optB88-vdW on rev-vdW-DF2 geometries run on bare tetragonal SrTiO3(001), TiO2-ended, ordered monolayer of the alcohol C10H5F17O (R-OH → RO* + H*, R = 1H,1H,2H,2H-perfluorodecyl, H* on a surface anion) (remark: not checked against measurements; a small difference, which magnifies errors) finished: reaction energy per added molecule (on going from 1.65 to 2.20 per nm², negative if favourable) = -1.5 eV, reaction energy per added molecule (on going from 2.20 to 3.30 per nm², negative if favourable) = -2.5 eV
BEEF-vdW on rev-vdW-DF2 geometries run on adsorbate-free Ru(10-10) surface, ordered monolayer of the thiol C4H10S (R-SH → RS* + ½ H2, R = butyl) (remark: not checked against measurements; a small difference, which magnifies errors) finished: reaction energy per added molecule (on going from 3.49 to 4.36 per nm², negative if favourable) = -2.8 eV
optB88-vdW on rev-vdW-DF2 geometries run on bare rutile SnO2(110), ordered monolayer of the phosphonic acid C10H6F17O3P (R-PO(OH)2 → RPO3H* + H*, R = 1H,1H,2H,2H-perfluorodecyl, H* on a surface anion) (remark: not checked against measurements; sensitive to the slab's thickness; a small difference, which magnifies errors; at one density or more, protons moved, so the layer isn't quite the equation's product) finished: reaction energy per added molecule (on going from 1.86 to 2.33 per nm², negative if favourable) = -5.1 eV
BEEF-vdW on rev-vdW-DF2 geometries run on adsorbate-free Mo(110) surface, ordered monolayer of the carboxylic acid C12H25NO2 (R-COOH → RCOO* + ½ H2, R = 11-aminoundecyl) (remark: not checked against measurements; a small difference, which magnifies errors; at one density or more, a carboxylate has bent over, and binds through its carbon too) finished: reaction energy per added molecule (on going from 3.58 to 4.09 per nm², negative if favourable) = -1.3 eV, reaction energy per added molecule (on going from 4.09 to 4.77 per nm², negative if favourable) = -2.8 eV
optB88-vdW on rev-vdW-DF2 geometries run on bare RuO2(110), ordered monolayer of the thiol C8H18S (R-SH → RS* + H*, R = octyl, H* on a surface anion) (remark: not checked against measurements; r2SCAN+rVV10's magnetism here may be an artefact; a small difference, which magnifies errors; at one density or more, without spin, though the layer may be magnetic) finished: reaction energy per added molecule (on going from 2.55 to 3.40 per nm², negative if favourable) = -2.2 eV
optB88-vdW on rev-vdW-DF2 geometries run on adsorbate-free Co(0001) surface, ordered monolayer of the amine C10H6F17N (R-NH2 → RNH2*, R = 1H,1H,2H,2H-perfluorodecyl) (remark: not checked against measurements; a small difference, which magnifies errors) finished: reaction energy per added molecule (on going from 2.72 to 3.17 per nm², negative if favourable) = -2.5 eV, reaction energy per added molecule (on going from 3.17 to 3.81 per nm², negative if favourable) = -1.9 eV
rev-vdW-DF2 run on unmodified AlN (10-10) surface, ordered monolayer of the carboxylic acid C19H38O2 (R-COOH → RCOO* + H*, R = octadecyl, H* on a surface anion) (remark: not checked against measurements; a small difference, which magnifies errors) finished: reaction energy per added molecule (on going from 2.59 to 3.24 per nm², negative if favourable) = -6.1 eV, reaction energy per added molecule (on going from 3.24 to 4.32 per nm², negative if favourable) = -3.8 eV
optB88-vdW on rev-vdW-DF2 geometries run on adsorbate-free Ni(111) surface, ordered monolayer of the phosphonic acid C12H11O3P (R-PO(OH)2 → RPO3H* + ½ H2, R = biphenyl-4-yl) (remark: not checked against measurements; a small difference, which magnifies errors) finished: reaction energy per added molecule (on going from 3.21 to 3.85 per nm², negative if favourable) = -2.8 eV, reaction energy per added molecule (on going from 3.85 to 4.81 per nm², negative if favourable) = -2.3 eV
rev-vdW-DF2 run on bare rutile TiO2(110), ordered monolayer of the amine C6H7N (R-NH2 → RNH2*, R = phenyl) (remark: not checked against measurements; sensitive to the slab's thickness; a small difference, which magnifies errors; at one density or more, not every molecule is bonded to the surface) finished: reaction energy per added molecule (on going from 3.49 to 5.23 per nm², negative if favourable) = -0.5 eV
r²SCAN+rVV10 on rev-vdW-DF2 geometries run on adsorbate-free α-Al2O3(1-102), ordered monolayer of the carboxylic acid C5H10O2 (R-COOH → RCOO* + H*, R = butyl, H* on a surface anion) (remark: not checked against measurements; a small difference, which magnifies errors) finished: reaction energy per added molecule (on going from 2.74 to 4.11 per nm², negative if favourable) = -3.5 eV
BEEF-vdW on rev-vdW-DF2 geometries run on bare TiN(100), ordered monolayer of the phosphonic acid C18H39O3P (R-PO(OH)2 → RPO3H* + ½ H2, R = octadecyl) (remark: not checked against measurements; a small difference, which magnifies errors) finished: reaction energy per added molecule (on going from 3.20 to 3.74 per nm², negative if favourable) = -4.1 eV, reaction energy per added molecule (on going from 3.74 to 4.48 per nm², negative if favourable) = -3.4 eV
optB88-vdW on rev-vdW-DF2 geometries run on unmodified GaN (10-10) surface, ordered monolayer of the sulfonic acid C4H10O3S (R-SO3H → RSO3* + H*, R = butyl, H* on a surface anion) (remark: not checked against measurements; a small difference, which magnifies errors) finished: reaction energy per added molecule (on going from 2.43 to 3.04 per nm², negative if favourable) = -4.8 eV, reaction energy per added molecule (on going from 3.04 to 4.06 per nm², negative if favourable) = -2.8 eV
r²SCAN+rVV10 on rev-vdW-DF2 geometries run on bare ZnO(10-10) in the wurtzite structure, ordered monolayer of the amine C10H6F17N (R-NH2 → RNH2*, R = 1H,1H,2H,2H-perfluorodecyl) (remark: not checked against measurements; a small difference, which magnifies errors) finished: reaction energy per added molecule (on going from 1.99 to 2.39 per nm², negative if favourable) = -2.5 eV, reaction energy per added molecule (on going from 2.39 to 2.98 per nm², negative if favourable) = -2.0 eV
rev-vdW-DF2 run on adsorbate-free Ir(111) surface, ordered monolayer of the carboxylic acid C13H23F3O2 (R-COOH → RCOO* + ½ H2, R = 12,12,12-trifluorododecyl) (remark: not checked against measurements; a thicker slab probably binds a little more strongly; a small difference, which magnifies errors) finished: reaction energy per added molecule (on going from 3.14 to 3.93 per nm², negative if favourable) = -1.8 eV, reaction energy per added molecule (on going from 3.93 to 4.49 per nm², negative if favourable) = -2.0 eV
r²SCAN+rVV10 on rev-vdW-DF2 geometries run on adsorbate-free Ag(111) surface, ordered monolayer of the carboxylic acid C12H24O3 (R-COOH → RCOO* + ½ H2, R = 11-hydroxyundecyl) (remark: not checked against measurements; a small difference, which magnifies errors) finished: reaction energy per added molecule (on going from 3.97 to 4.63 per nm², negative if favourable) = -1.2 eV, reaction energy per added molecule (on going from 4.63 to 5.56 per nm², negative if favourable) = -2.2 eV
r²SCAN+rVV10 on rev-vdW-DF2 geometries run on bare NiAl(110), ordered monolayer of the thiol C6H6S (R-SH → RS* + ½ H2, R = phenyl) (remark: not checked against measurements; a small difference, which magnifies errors) finished: reaction energy per added molecule (on going from 3.46 to 4.33 per nm², negative if favourable) = -1.6 eV